Formula  Symmetry  System  Functional  Remark  Mean electron mass [m_e]  lab value
InAl4P5  R3m  -  PBEsol  -  0.34  -
orthorhombic ScSn2BiO6 (scandium tin bismuth oxide)  Imm2  -  optB86b-vdW  doubtful: the gap is so narrow that the bands may be inverted  0.62  -
rhombohedral MgHgZn3Te5 (magnesium mercury zinc telluride)  R3m  -  PBE+D3  -  0.07  -
monoclinic Rb2Mg8YLuSb8  C2/m  -1% biaxial strain in the (001) plane  revPBE  doubtful: the gap is so narrow that the bands may be inverted  0.26  -
Ge8SSe7  Pm  -  rev-vdW-DF2  -  0.23  -
TiSiO4  Ima2  at 3 GPa  PBE  doubtful  7.43  -
6H-SiC  P63mc  +4.5% biaxial strain in the (0001) plane  WC  -  0.39  unstrained SiC (6H, P63mc): electron mass 0.69 m_e
SiSn  R3m  -2% biaxial strain in the (0001) plane  PBE  doubtful  0.21  -
tetragonal BaTiO3  -  +2.4% biaxial strain in the (110) plane, other dimensions held  r2SCAN  doubtful  0.72  BaTiO3 (P4mm): electron mass 6.5 m_e (n-type)
cubic CaZrO3  Pm-3m  -  PBE  -  0.52  -
monoclinic Cd3ZnSe2Te2  Cm  -3% uniaxial strain along [001]  r2SCAN  -  0.10  -
Sc4GaAlAs6  P3m1  -  r2SCAN  -  0.15  -